- HfF4(100), reaction Hf* + F* + CH3OH(g) → Hf(OCH3)* + HF(g) at a top Hf atom (originally bonded to 6 F), 1.52 nm² cell: r²SCAN+rVV10 (remark: not checked against measurements) reaction energy of the ligand uptake step -0.04 eV
- (100) HfF4, reaction Hf(HCOO)* + F* + HCOOH(g) → Hf(HCOO)2* + HF(g) at a top Hf atom (originally bonded to 6 F), cell area 1.52 nm²: rev-vdW-DF2//r²SCAN+rVV10 (remark: not checked against measurements) reaction energy of the ligand uptake step -0.14 eV